Simulation summary

## ZnB2C8N8 [P-3m1], sheet, 2 layers
r2SCAN+D3(BJ) results
cleaving energy: 0.42 J/m2

## AuCuNi₈ [C2/m]
BLYP results
remark: doubtful: it includes the strain energy of another functional's geometry
mixing energy relative to Ni₄Cu and Ni₄Au in the Immm structure: 0.920 meV atom⁻¹

## V₂Nb₂C₃ [R3m], tungsten at the niobium position (W_Nb) (6-fold site), 1 in 8
DFT-PBEsol results
mean density of states in a window of roughly ±0.4 eV centred on EF: 0.552 states/eV per atom

## V11Fe [Immm]
SevenNet-l3i5 (machine-learned potential) results
heat of formation: -0.05 eV/atom